Calculated properties

formula, system, method, remark, "EB(W 4f7/2) (EF = 0, calibrated to one experimental line) [eV]", ΔBE(W 4f7/2) vs. the substrate peak [eV], W 4f7/2 initial-state shift vs. the substrate line [eV], W 4f7/2 core-level shift from the substrate line (final-state part only) [eV]
clean W(110) surface, "surface W atom (bonded to 10 W, and to S of the adsorbate; 0.1 Å above the adsorbate-free surface's top heavy atom; one of 2 alike) beside the adsorbed product of the step EtSH → SEt* + H* (EtSH dissociates at a bond to H), coverage = 0.88/nm2", r2SCAN ΔSCF on r2SCAN+rVV10 geometries, "its lab check passed, but had no case like this; the product may have lower forms", 31.17, -0.22, -0.08, -0.14